First-principles data

## NbMoTiVSi₄ [Pmm2], -2.4% (010) biaxial strain
PET-MAD-S 1.6 (machine-learned potential) results
volume: 14.1 Å³/atom

## ScNbSi₂ [Pmn2₁], -2.4% (010) biaxial strain
GGA-PBEsol results
E_strain: 17.34 meV per atom
average in-plane stress (σxx + σyy)/2 (tensile > 0): -7.150 GPa

## CrTiHfN₃ [P3m1]
PET-OMat-S (machine-learned potential) results
ΔHf: -1.34 eV/atom

## CaMnSb2 [I4/mmm], at 8 GPa
r²SCAN results
unit-cell edge length a: 4.196 Å
c-axis lattice parameter: 20.63 Å
volumetric mass density: 6.192 g/cm³
average nearest-neighbour interatomic distance: 2.873 Å
measured: CaMnSb2 (SrZnSb2 type, Pnma) at ambient pressure: density = 5.43 g/cm³ (single crystal, X-ray density, X-ray diffraction)

## RbMnBr₃ [P6₃/mmc], NM calculation
GGA-PBE results
computed Eg: 0.00 eV

## In₃GaTe₄ [I422]
r²SCAN results
unit-cell edge length a: 8.468 Å
c-axis lattice parameter: 7.186 Å
volumetric mass density: 5.958 g/cm³
average nearest-neighbour interatomic distance: 3.019 Å
shortest Te–neighbor distance in the first coordination shell: 2.830 Å
d_max from Te to its first coordination shell: 2.830 Å

## Cr₃Si [Fm3̄m]
GGA-PBE results
remark: doubtful
magnetic moment per atom: 0.46 Bohr magnetons per atom

## Ba₂Bi₂O₅ [P2₁/c], -2.4% (001) biaxial strain
r²SCAN results
average in-plane stress (σxx + σyy)/2 (tensile > 0): -2.896 GPa